Computed values

Formula, Space group, System, Theory, Remark, ΔEf [eV]
SnSi2Ge3, Imm2, "neutral Ge vacancy (next to 2 Ge and 2 Si), 30-atom cell, from the pure elements", r2SCAN, doubtful: it includes the strain energy of another functional's geometry, 3.54
ordered ZnS0.5Se0.5, R3m, "neutral S antisite on the Se site, pure-element reservoirs, 28-atom supercell", LDA, doubtful: it includes the strain energy of another functional's geometry, -0.42
HfTiVN3, P3m1, "neutral Ti vacancy, pure-element reservoirs, 24-atom supercell", PBEsol, -, 3.20
GeBiSbTe4, R3m, "neutral Sb vacancy, 28-atom cell, from the pure elements", LDA, doubtful: it includes the strain energy of another functional's geometry, 1.47
KAuS, Cmcm, "neutral Au self-interstitial, pure-element reservoirs, 24-atom supercell", r2SCAN, -, 2.50
VTaC2, P4/mmm, "neutral C vacancy (next to 4 Ta and 2 V), 32-atom cell, from the pure elements", PBEsol, -, 0.54
Hf2Ge, I4/mcm, "neutral Ge vacancy, 24-atom simulation cell, Hf-rich chemical potentials", revPBE, doubtful: it includes the strain energy of another functional's geometry, 0.97
LiCuIn2Te4, I-4, "neutral Li-on-Cu antisite, under +2% of biaxial strain in the (001) plane, 32-atom cell, from the pure elements", r2SCAN, -, -1.70